DFT results

| Compound | Symmetry | System | Method | Remark | Result |
|---|---|---|---|---|---|
| bixbyite Sc2O3 | - | silicon on the oxygen site | r2SCAN with HSE06 band edges | further charges may be stable | number of unpaired electrons (q = +4) 0.00; number of unpaired electrons (q = +3) 1; number of unpaired electrons (q = 0) 0.00; number of unpaired electrons (q = -1) 1; number of unpaired electrons (q = -2) 0.00 |
| 2H-CuInO2 | P63/mmc | F on O's site, in the growth that favours it most | r2SCAN with HSE06 band edges | - | defect formation enthalpy with the Fermi energy at midgap 1.15 eV |